Crystal; Symmetry; Functional; Remark; Magnetic moment per atom [μ_B/atom]
Cd2Pt2FeCr; R3m; r2SCAN; not the ground state; 1.28